Simulation summary

| formula | system | method | remark | surface reaction energy ΔE, each adsorbate in its own cell [eV] |
|---|---|---|---|---|
| the reaction chd* → cyclo[CH2CHCHCHCHCH]* + H* on Mo(110) | chd: 1,3-cyclohexadiene | RPBE//rev-vdW-DF2 | not checked against measurements | -0.53 |